Simulation summary

Within r²SCAN+U, triclinic Co(VO)$_{2}$(PO$_{4}$)$_{2}$·4H$_{2}$O (P$\bar{1}$, #2) is found to have a conduction-band effective mass of 32.00 mₑ.
Within r²SCAN+rVV10, the 119Sn Mössbauer spectrum of rhombohedral Cs$_{4}$Sn$_{3}$SrTe$_{9}$ (R3, #146) is found to have a Sn Mössbauer shift δ (w.r.t. CaSnO$_{3}$ or SnO$_{2}$) of 1.83 mm/s, a QS(Sn) of -0.76 mm/s, an electric field gradient V$_{zz}$ at Sn of 8.19 ×10²¹ V/m² and an EFG asymmetry parameter η at the Sn site of 0.84.
Within r2SCAN meta-GGA, rhombohedral As$_{2}$LaRh (R$\bar{3}$m, #166) is found to have a V/N of 20.6 A^3/atom.
cubic AuMgPdZr (F$\bar{4}$3m, #216) was studied in r2SCAN meta-GGA, where its mean Bader charge on magnesium atoms equals 1.59 e, its mean Bader charge on zirconium atoms equals 1.71 e, its mean Bader charge on palladium atoms equals -1.47 e and its mean Bader charge on gold atoms equals -1.83 e.
Within r2SCAN meta-GGA, Fe3Co4Pt (P4/mmm) is found to have an electric field gradient V$_{zz}$ at Co of 1.19 ×10²¹ V/m², an EFG asymmetry parameter η at the Co site of 0.69, a magnitude of e²qQ/h at the Co site of 12.1 MHz and a highest nuclear quadrupole resonance frequency of cobalt of 2.46 MHz.
CaAgScS3 (Cmcm) was studied in r2SCAN meta-GGA, where its computed smallest valence-to-conduction band separation at the same k-point equals 1.73 eV.
monoclinic AgBaSe$_{3}$Te (P2$_{1}$/m, #11) was studied in r²SCAN+rVV10, where its worst-axis ρ$_{0λ}$ equals 530 ×10⁻¹⁶ Ω m².
Nb5Ga2Al (I4/mcm) was studied in r2SCAN meta-GGA, where its unscreened plasma energy of the conduction electrons equals 3.34 eV, its minimum unscreened plasma energy over polarizations equals 3.11 eV, its lowest plasmon energy equals 19.04 eV, its solar absorptance α$_{s}$ (opaque) equals 45 %, its T$_{lum}$ (film thickness 10 nm) equals 22 % and its hyperbolic bandwidth equals 0.00 eV.